r2SCAN meta-GGA run on a-InGaZnO (In:Ga:Zn = 3:2:1), Ga atom (with a share of the trapped electrons; neighbours O at 1.84, 1.91 and 1.96 Å; nearest metal Ga at 2.54 Å; 3.81 Å from the defect) at an O vacancy holding one H (charge -1; as H on metal; the missing O was bonded to 2 In and 2 Ga; nearest metals Ga at 1.7 Å, Ga at 1.9 Å, In at 2.9 Å, In at 3.4 Å and In at 3.4 Å) (remark: a learned potential made the glass; it may ionize in a larger cell; metals trap two of the electrons, and in HSE06 such forms are almost never as stable as charge +1; includes a lasting rearrangement of the glass) finished: s-electron gain inside the atomic sphere vs. the same atom with no defect = 0.09
r2SCAN meta-GGA run on a-In-Ga-O (cation ratio In:Ga = 1:2), In atom (with a share of the trapped electrons; neighbours O at 2.16, 2.23, 2.31, 2.31 and 2.51 Å; nearest metal Ga at 2.61 Å; 3.75 Å from the defect) at interstitial H (charge -1; as a hydroxyl; nearest metals Ga at 2.3 Å, In at 2.5 Å, In at 2.5 Å, In at 2.8 Å and Ga at 3.1 Å) (remark: a learned potential made the glass; metals trap two of the electrons, and in HSE06 such forms are almost never as stable as charge +1; includes a lasting rearrangement of the glass) finished: s-electron gain inside the atomic sphere vs. the same atom with no defect = 0.14
r2SCAN meta-GGA run on a-In-Zn-O (cation ratio In:Zn = 5:1), In atom (with a share of the trapped electrons; neighbours O at 2.09, 2.14, 2.16 and 2.33 Å; nearest metal In at 2.95 Å; 2.38 Å from the defect) at an O vacancy holding one H (charge -1; as H on metal; the missing O was bonded to 3 In; nearest metals In at 1.8 Å, In at 2.1 Å, In at 2.4 Å, In at 3.4 Å and In at 3.6 Å) (remark: a learned potential made the glass; it may ionize in a larger cell; metals trap two of the electrons, and in HSE06 such forms are almost never as stable as charge +1) finished: s-electron gain inside the atomic sphere vs. the same atom with no defect = 0.08
r2SCAN meta-GGA run on amorphous In-Ga-Zn oxide (In:Ga:Zn = 2:3:1), In atom (with a share of the trapped electrons; neighbours O at 2.14, 2.15, 2.18 and 2.19 Å; nearest metal Ga at 2.68 Å; 1.75 Å from the defect) at an O vacancy (charge 0; the missing O was bonded to 1 In and 2 Ga; nearest metals Ga at 1.6 Å, In at 1.7 Å, Ga at 2.2 Å, Zn at 2.9 Å and In at 3.1 Å) (remark: a learned potential made the glass) finished: s-electron gain inside the atomic sphere vs. the same atom with no defect = 0.09
r2SCAN meta-GGA run on a-InGaZnO (In:Ga:Zn = 1:1:2), Zn atom (with a share of the trapped electrons; neighbours O at 2.03, 2.04 and 2.04 Å; nearest metal In at 2.77 Å; 2.45 Å from the defect) at interstitial H (charge -1; as a hydroxyl; nearest metals Zn at 2.4 Å, Zn at 2.4 Å, Zn at 2.5 Å, Zn at 2.8 Å and In at 2.9 Å) (remark: a learned potential made the glass; it may ionize in a larger cell; metals trap two of the electrons, and in HSE06 such forms are almost never as stable as charge +1; includes a lasting rearrangement of the glass) finished: s-electron gain inside the atomic sphere vs. the same atom with no defect = 0.06
r2SCAN meta-GGA run on amorphous In-Ga-Zn oxide (In:Ga:Zn = 3:1:1), In atom (with a share of the trapped electrons; neighbours O at 2.17, 2.22, 2.26, 2.29 and 2.34 Å; nearest metal In at 2.86 Å; 1.82 Å from the defect) at an O vacancy with one H 2.8 Å away (charge -1; as H on metal; the missing O was bonded to 3 In; the metals nearest to the vacant site are In at 1.6 Å, In at 1.8 Å, In at 2.3 Å, In at 3.2 Å and Ga at 3.6 Å) (remark: a learned potential made the glass; it may ionize in a larger cell; metals trap two of the electrons, and in HSE06 such forms are almost never as stable as charge +1) finished: s-electron gain inside the atomic sphere vs. the same atom with no defect = 0.08
r2SCAN meta-GGA run on a-In-Zn-O (cation ratio In:Zn = 1:1), In atom (with a share of the trapped electrons; neighbours O at 2.15, 2.29, 2.29, 2.36 and 2.38 Å; nearest metal Zn at 2.79 Å; 3.97 Å from the defect) at an O vacancy holding one H (charge -1; as H on metal; the missing O was bonded to 1 In and 2 Zn; nearest metals Zn at 1.8 Å, In at 2.4 Å, Zn at 2.4 Å, In at 3.4 Å and Zn at 3.7 Å) (remark: a learned potential made the glass; it may ionize in a larger cell; metals trap two of the electrons, and in HSE06 such forms are almost never as stable as charge +1) finished: s-electron gain inside the atomic sphere vs. the same atom with no defect = 0.09
r2SCAN meta-GGA run on a-In-Ga-O (cation ratio In:Ga = 1:1), Ga atom (with a share of the trapped electrons; neighbours O at 1.85, 1.87 and 1.94 Å; nearest metal Ga at 2.45 Å; 1.4 Å from the defect) at an O vacancy (charge 0; the missing O was bonded to 3 Ga; nearest metals Ga at 1.4 Å, Ga at 1.9 Å, Ga at 2.3 Å, In at 3.4 Å and Ga at 3.7 Å) (remark: a learned potential made the glass) finished: s-electron gain inside the atomic sphere vs. the same atom with no defect = 0.06
r2SCAN meta-GGA run on a-InGaZnO (In:Ga:Zn = 4:1:1), In atom (with a share of the trapped electrons; neighbours O at 2.06, 2.20, 2.25 and 2.38 Å; nearest metal In at 2.92 Å; 1.62 Å from the defect) at an O vacancy with one H 4.1 Å away (charge -1; as H on metal; the missing O was bonded to 3 In and 1 Ga; the metals nearest to the vacant site are In at 1.6 Å, In at 1.7 Å, In at 2.5 Å, In at 3.3 Å and In at 3.4 Å) (remark: a learned potential made the glass; it may ionize in a larger cell; metals trap two of the electrons, and in HSE06 such forms are almost never as stable as charge +1) finished: s-electron gain inside the atomic sphere vs. the same atom with no defect = 0.07